LAK on r²SCAN geometries gives GaAs (F-43m) at a substitutional Cd doping level of 6.9×10²⁰ cm⁻³ (Ga-site dopant fraction x = 3.12%) (periodic dopants in the neutral charge state, lattice vectors of the r2SCAN-relaxed undoped host, spin-orbit effects omitted) (remark: the same calculation in HSE06 missed its lab check) a shift of the absorption edge to higher energy of 0.322 eV, a hole conductivity effective mass of 0.437 m0 and a bare plasma frequency ωp of 1.47 eV.

LAK on r²SCAN geometries predicts that GaN (P63mc) at a doping level of 1.2×10²¹ cm⁻³ (2.78% substitution of Ga by Zn) (periodic dopants in the neutral charge state, lattice vectors of the r2SCAN-relaxed undoped host, spin-orbit effects omitted) (remark: the same calculation in HSE06 missed its lab check) has an optical bandgap increase with EF lowered rigidly in the undoped host bands to give the same hole count of 0.272 eV, a plasma effective mass of holes (undoped host, rigid bands, same carrier density) of 1.46 m0 and an unscreened plasmon energy of the undoped host at matched hole density in the rigid-band approximation (RBA) of 1.07 eV.